Q: What does r²SCAN give for an O atom (bonded to 2 In and 2 Zn at 1.94 to 2.20 Å) in InGaZnO$_4$ quenched into the amorphous state at 3 K ps⁻¹ (pristine structure from quench run 2) (remark: such values missed their lab check; a learned potential made the glass)?
A: The oxygen-17 quadrupolar coupling C_Q is -2.63 MHz and the EFG asymmetry parameter η is 0.89.

Task: estimate the r²SCAN result for an O atom (bonded to 3 In; 2.16 Å from the defect) at interstitial H (charge -1; as a hydroxyl; nearest metals Ga at 2.5 Å, In at 2.6 Å, In at 2.9 Å, Ga at 3.0 Å and In at 3.1 Å) in amorphous indium-gallium oxide (3:1 In:Ga) (remark: such values missed their lab check; a learned potential made the glass; metals trap two of the electrons, and in HSE06 such forms are almost never as stable as charge +1).
Answer: oxygen-17 quadrupolar coupling C_Q 4.84 MHz and EFG asymmetry parameter η 0.49

Q: What does r²SCAN give for an O atom (bonded to 3 In; 3.47 Å from the defect) at interstitial H (charge -1; as a hydroxyl; nearest metals In at 2.6 Å, In at 2.7 Å, In at 2.7 Å, In at 2.8 Å and In at 2.9 Å) in amorphous In2O3 (remark: such values missed their lab check; a learned potential made the glass; it may ionize in a larger cell; metals trap two of the electrons, and in HSE06 such forms are almost never as stable as charge +1)?
A: The oxygen-17 quadrupolar coupling C_Q is 5.08 MHz and the EFG asymmetry parameter η is 0.62.

Task: estimate the HSE06 on r²SCAN geometries result for an O atom (bonded to 3 Ga at 1.83 to 2.07 Å) in Ga$_2$O$_3$ in the amorphous phase (pristine structure from quench run 1) (remark: such values missed their lab check; a learned potential made the glass).
Answer: oxygen-17 quadrupolar coupling C_Q 6.94 MHz

Q: What does HSE06 on r²SCAN geometries give for an O atom (bonded to 2 In and 2 Ga at 1.84 to 2.43 Å) in amorphous In-Ga-Zn oxide (In:Ga:Zn = 4:2:3) (defect-free, quenched sample 5) (remark: such values missed their lab check; a learned potential made the glass)?
A: The oxygen-17 quadrupolar coupling C_Q is -2.70 MHz.

Task: estimate the r²SCAN result for an O atom (bonded to 3 In and 1 Ga; 2.86 Å from the defect) at an O vacancy holding one H (charge +1; as H on metal; the missing O was bonded to 3 In; nearest metals In at 2.1 Å, In at 2.1 Å, In at 2.1 Å, Ga at 3.5 Å and In at 3.8 Å) in amorphous mixed oxide of indium, gallium and zinc in the atomic proportions 3:1:1 (remark: such values missed their lab check; a learned potential made the glass).
Answer: oxygen-17 quadrupolar coupling C_Q -2.99 MHz and EFG asymmetry parameter η 0.39